formula & case & theory & remark & result \\
\hline
CH$_{3}$CH(CH$_{3}$)NC(CH$_{3}$)NC(CH)CH$_{3}$/CoSi(100) with mixed Co/Si termination & - & rev-vdW-DF2 & - & q$_{Bader}$(ads) -1.53 e; work-function difference between the surface with and without the adsorbate, one adsorbate per 1.56 nm² -0.91 eV; highest harmonic wavenumber of the adsorbate 3047 cm^-1 \\
MeOH adsorbed on bare Si(100), with buckled dimers (p(2×2)) & intact molecule, surface coverage 0.85 nm^-2 & r2SCAN+rVV10 & - & total Bader charge summed over the adsorbate atoms, net of nuclear charge -0.05 e; adsorbate-induced shift of the vacuum level -0.78 eV \\
acetic acid adsorbed on bare Si0.5Ge0.5(100), with buckled dimers (p(2×2)) & intact molecule, surface coverage 0.82 nm^-2 & r2SCAN+rVV10 & one random arrangement of the alloy & total Bader charge summed over the adsorbate atoms, net of nuclear charge -0.17 e; adsorbate-induced shift of the vacuum level -0.94 eV \\
SF$_{4}$ adsorbed on hydroxylated α-quartz SiO$_{2}$(0001) with 9.7 geminal OH groups per nm² & intact molecule, surface coverage 0.70 nm^-2 & r2SCAN+rVV10 & - & total Bader charge summed over the adsorbate atoms, net of nuclear charge -0.02 e; adsorbate-induced shift of the vacuum level 0.03 eV \\
Ti(NMe2)4 adsorbed on bare MgO(100) & intact molecule, surface coverage 0.71 nm^-2 & r2SCAN+rVV10 & - & total Bader charge summed over the adsorbate atoms, net of nuclear charge -0.23 e; adsorbate-induced shift of the vacuum level -0.20 eV \\
GaEt3 adsorbed on amorphous HfO2 with 6.7 OH per nm² & intact molecule, surface coverage 0.84 nm^-2 & r2SCAN+rVV10 & one small patch, and a learned potential made the glass & total Bader charge summed over the adsorbate atoms, net of nuclear charge -0.07 e; adsorbate-induced shift of the vacuum level 0.51 eV \\
HCHO on a distorted clean cubic TaN(100) surface & intact molecule, surface coverage 0.65 nm^-2 & r2SCAN+rVV10 & the thin slab distorts; the surface is metastable, as it has a lower form & total Bader charge summed over the adsorbate atoms, net of nuclear charge -1.03 e; work function change upon adsorption 0.25 eV \\
BI2 adsorbed on Cu(111) & - & rev-vdW-DF2 & some starts fell apart, so it may be short-lived & q$_{Bader}$(ads) -0.24 e; work-function difference between the surface with and without the adsorbate, one adsorbate per 0.9 nm² -0.35 eV; highest harmonic wavenumber of the adsorbate 530 cm^-1 \\
acetone adsorbed on 4H-SiC(0001), with one OH on each top Si atom & intact molecule, surface coverage 1.02 nm^-2 & r2SCAN+rVV10 & an idealized termination & total Bader charge summed over the adsorbate atoms, net of nuclear charge 0.02 e; adsorbate-induced shift of the vacuum level -0.58 eV \\
CH$_{3}$N(CH$_{2}$)NH$_{2}$/Co(0001) adsorption system & - & rev-vdW-DF2 & - & q$_{Bader}$(ads) -0.24 e; work-function difference between the surface with and without the adsorbate, one adsorbate per 0.85 nm² -1.66 eV; highest harmonic wavenumber of the adsorbate 3346 cm^-1 \\
CHF$_{3}$ adsorbed on hydroxylated m-ZrO$_{2}$($\bar{1}$11), 4.5 bridging OH nm⁻² & intact molecule, surface coverage 0.75 nm^-2 & r2SCAN+rVV10 & - & total Bader charge summed over the adsorbate atoms, net of nuclear charge -0.03 e; adsorbate-induced shift of the vacuum level 0.03 eV \\
hydroxylated wurtzite ZnO(10$\bar{1}$0) with 3.0 terminal OH, 3.0 bridging OH and 3.0 H$_{2}$O per nm², with CF$_{2}$ adsorbed & intact molecule, surface coverage 0.75 nm^-2 & r2SCAN+rVV10 & at best metastable, as a reacted form is lower in r2SCAN+rVV10; a bond of the surface opens & total Bader charge summed over the adsorbate atoms, net of nuclear charge -0.03 e; adsorbate-induced shift of the vacuum level 0.25 eV \\